DFT results

Task: estimate the r2SCAN meta-GGA result for Fe1 Ga1 Mn1 Ru1 (space group Cm, no. 8).
Answer: energy of formation -0.17 eV per atom

Q: What does r2SCAN+rVV10 give for KZnInCl4 (space group P21/m)?
A: The energy of formation is -1.57 eV per atom.